Simulation summary

amorphous InGaZnO4, O atom (bonded to 1 In, 1 Ga and 1 Zn; 3.19 Å from the defect) at interstitial H (charge -1; as H on metal; nearest metals Zn at 1.6 Å, Zn at 1.8 Å, Ga at 2.6 Å, Zn at 2.7 Å and In at 3.2 Å); LAK on r2SCAN geometries (remark: such values missed their lab check; a learned potential made the glass; usually not the lowest form at this charge); ¹⁷O quadrupolar coupling constant C_Q 4.73 MHz